Simulation summary

Crystal; Space group; Method; Curie Weiss temperature [K]
Eu(H2PO4)2·H2O; P-1; r2SCAN+U; -0.28